AlB2-type CaGa2 in P6/mmm, (11-20) surface plane, 10.8 Å slab
functional: DFT-r2SCAN
remark: doubtful: it includes the strain energy of another functional's geometry
surface energy: 1.2 J/m²

rhombohedral intermetallic K4PtNi in R-3m, (11-20) surface plane, 10.7 Å slab
functional: DFT-PBEsol
surface energy: 0.2 J/m²

rhombohedral HfZrCO in R3m, (11-20) surface plane, 8.1 Å slab
functional: DFT-PBEsol
surface energy: 2.9 J/m²

monoclinic copper indium aluminum oxide Cu3In2AlO6 in C2/m, (100) surface plane, 10.1 Å slab
functional: DFT-PBEsol
surface energy: 1.2 J/m²

zinc blende HfC in F-43m, (110) surface plane, 5.4 Å slab
functional: DFT-PBE
surface energy: 2.0 J/m²
experiment: HfC (phase not stated): mean surface energy = 2.13 J/m² (1723 K, multiphase equilibrium)

cubic lithium arsenide Li3As in Pm-3m, (111) surface plane, 11.4 Å slab
functional: DFT (LDA)
remark: doubtful: it includes the strain energy of another functional's geometry
surface energy: 0.6 J/m²

orthorhombic ZnGeN2 in Pna21, (100) surface, 13.6 Å film
functional: DFT-PBEsol
surface energy: 1.8 J/m²

trigonal Ga3PAsSb in P3m1, (11-20) surface plane, 6.1 Å slab
functional: DFT-PBE
remark: doubtful: it includes the strain energy of another functional's geometry
surface energy: 0.5 J/m²

rock-salt BaSe in Fm-3m, (001) surface, 13.1 Å film
functional: TPSS
remark: doubtful: it includes the strain energy of another functional's geometry
surface energy: 0.3 J/m²

monoclinic intermetallic Hf4PdCd in C2/m, (100) surface plane, 17.8 Å slab
functional: PET-MAD-S 1.6 (machine-learned potential)
surface energy: 2.8 J/m²

Fe4Ni3 in C2/m, (110) surface, 3.9 Å film
functional: DFT-PBE
surface energy: 2.1 J/m²

rhombohedral CdHgSSe in R3m, (11-20) surface plane, 8.6 Å slab
functional: Stillinger-Weber (force field)
surface energy: 0.7 J/m²